Calculated properties

Formula	Theory	Remark	Activation barrier from the adsorbed reactant [eV]	Energy of the transition state relative to the gas-phase reactant [eV]
dissociation of adsorbed cyclo[C(C(CH3)2)CHCHC(CH2)CHCH] into cyclo[C(C(CH2)(CH3))CHCHC(CH2)CHCH]* and H* on Ru(0001)	r2SCAN+rVV10//rev-vdW-DF2	the same calculation in rev-vdW-DF2 missed its lab check	0.48	-4.64